Calculated properties

TASK run on Ti₂GeO₆ in P-31m finished: me* = 0.87 m0
DFT-r2SCAN run on bismuth sodium titanate in Pmm2 finished: me* = 1.36 m0
PBEsol+D3 run on Ag2Au2Br3Cl5 in P1 finished: me* = 0.97 m0
HLE17 run on MgHg₃SeSTe₂ in Pm finished: me* = 0.05 m0
TASK run on ZrGeO4 in Cmmm finished: me* = 0.44 m0
r2SCAN+D3(BJ)-ATM run on CuAlF₆ in R-3 (remark: doubtful) finished: me* = 6.56 m0
r2SCAN+rVV10 run on ordered AlSe₀.₅S₀.₅ in Cm finished: me* = 0.47 m0
mBJ run on BeHg₃S₄ in I-42m finished: me* = 0.19 m0